Computed values

H5As2PO10 (P-1) / r²SCAN (remark: doubtful: it includes the strain energy of another functional's geometry) / E_mix (ref. H₅As₃O₁₀ and H₅P₃O₁₀, both P1̄): 52.81 meV/atom
H5AsP2O10 (P-1) / r²SCAN (remark: doubtful: it includes the strain energy of another functional's geometry) / E_mix (ref. H₅As₃O₁₀ and H₅P₃O₁₀, both P1̄): -56.14 meV/atom